crystal	space group	case	method	electron affinity [eV]
ordered In0.5Ga0.5N(0 1 0) surface	Pmc21, no. 26	film thickness 11.6 Å	HSE12	3.63